Calculated properties

We ran DFT-r2SCAN on a Si vacancy with added 2 H near the interface of nitrided SiO2 on 4H-SiC(11-20) (4H-SiC side, 2.2 Å from interface no. 1) (remark: one site in one model; the defect moves or rebonds away from this site; includes a wider rearrangement of the stack; not checked against measurements) and found that its binding energy (positive if bound) relative to 2 separate atoms of interstitial H 6.8 Å into the 4H-SiC (Fermi level at the VBM of 4H-SiC) is 3.73 eV and its binding energy (positive if bound) relative to 2 separate atoms of interstitial H 6.8 Å into the 4H-SiC (Fermi level at mid-gap of 4H-SiC) is 8.10 eV.